DFT-PBEsol predicts that the neutral point defect V_Ca in Ca₂AgZn₄Ge₃ in P4̄m2, tetragonal (30 atoms per supercell) has an average outward relaxation of the first-neighbor shell around the defect of -0.013 Å and a greatest distance moved by any host atom of 0.074 Å. DFT-PBEsol gives Sc₃HfCu₂ in P4/mmm, tetragonal (remark: without LO-TO splitting) a highest Γ-point phonon frequency of 223 cm-1.